[PBEsol] AlBaSi in P-6m2, no. 187, Sr_Ba, 1 out of 8: substitution energy E_sub = 0.0 eV
[PBE] Mo2WTa in P2/m, no. 10, Ti_W, 12.5% Ti substitution: near-Fermi-level density of states (DOS, window half-width ≈ 0.4 eV) = 0.510 states/eV per atom
[PBE] InSe (indium(II) selenide) in Pnnm, no. 58, (010) facet, 5.5 Å thick: theoretical band gap Eg = 0.0 eV [experimental value: bulk InSe (phase not stated): band gap = 1.25 eV]
[PBE] Co3VN in Pm-3m, no. 221: near-Fermi-level density of states (DOS, window half-width ≈ 0.4 eV) = 1.081 states/eV per atom, spin polarisation of the electronic states near the Fermi level = 29.73 %, largest atomic spin magnetic moment = 1.254 μB
[r2SCAN+SOC] WMoGe2Si2 in Amm2, neutral Ge vacancy (next to 2 Ge, 2 Mo, 3 Si and 3 W), 36-atom cell: near-Fermi-level density of states (DOS, window half-width ≈ 0.4 eV) = 0.304 states/eV per atom
[r2SCAN+D3(BJ)] MoSTe in Pm, Bi substituting for Te (site 2 of 4), 12.5% Bi: near-Fermi-level density of states (DOS, window half-width ≈ 0.4 eV) = 0.372 states/eV per atom
[PBEsol] Pb2SeTe(110) in Pmc21, no. 26, 9.5 Å thick: mean distance to the closest neighbouring atom = 2.969 Å, extent of the slab's atomic coordinates along the surface normal = 6.426 Å, min. internuclear distance = 2.859 Å
[revPBE] Sr2TiTaO6 in P4/mmm, neutral H interstitial, 30-atom cell: near-Fermi-level density of states (DOS, window half-width ≈ 0.4 eV) = 0.238 states/eV per atom
[PBEsol] CoMnS2 in R-3m, no. 166: near-Fermi-level density of states (DOS, window half-width ≈ 0.2 eV) = 0.729 states/eV per atom, mean Fermi speed = 3.164 10⁵ m/s, spin polarisation of the electronic states near the Fermi level = -45.38 %, largest atomic spin magnetic moment = 3.667 μB
[PBEsol] Pb2CGe(11-20) in R3m, no. 160, 6.2 Å thick (remark: doubtful: the cells may differ in a second way, such as a distortion that only some of them made, so their differences needn't come from the stated change): near-Fermi-level density of states (DOS, window half-width ≈ 0.2 eV) = 0.381 states/eV per atom
[PBE] Si2GeN4 in P1, no. 1, Ga_Ge (site 2 of 4), 1 out of 4: lattice parameter a = 5.773 Å, cell parameter along the b axis = 7.980 Å, c = 8.012 Å, ⟨dNN⟩ (dopant site, 4-fold coordination) = 1.899 Å, per-atom volume change ΔV/V0 = 0.868 %
[SevenNet-0 (machine-learned potential)] K2O6BrCl in R3m, no. 160: elastic constant C44 = 4.01 GPa, Γ-point frequency of the computational cell's topmost phonon branch = 860.9 cm^-1, E_mix (ref. KO3Br and KO3Cl, both R3m) = 4.984 meV per atom, isotropic Poisson ratio (VRH) = 0.348, polycrystalline P-wave velocity = 2.688 km/s, polycrystalline transverse sound velocity = 1.297 km/s
[PBE] TiNiSi2 in Pmn21, (100) surface, 7.6 Å film: surface formation energy = 1.4 J/m2
[MS2] Al2GaAs3, slab model of the (010) surface, around 12 Å thick, {110} surface in the parent cubic setting, substitutional Sb on the outermost As sites: theoretical band gap Eg = 0.8 eV
[MACE-MPA-0+D3(BJ) (machine-learned potential)] SnGeS2Se2 in Pm, no. 6, two-dimensional structure, 1-layer slab: ΔHf = -0.3 eV/atom
[revPBE+D3(BJ)] Cd2SSe in P3m1, (11-20) surface, 8.6 Å film: electron affinity = 4.1 eV